With r2SCAN+rVV10, we obtain for a surface Al atom (bonded to 3 O, and to Cl of the adsorbate; 0.5 Å above the adsorbate-free surface's top heavy atom; one of 2 alike) beside the adsorbed product of the step HfCl3* → HfCl2* + Cl* (earlier: HfCl4 dissociates at its bond to Cl) on clean α-Al2O3(0001) (coverage 0.73 per nm²) (remark: the product may have lower forms) a shortest Al-O bond distance of 1.76 Å, a largest bond length d(Al–O) of 1.77 Å and a r(Al_surf–Cl_ads) of 2.12 Å.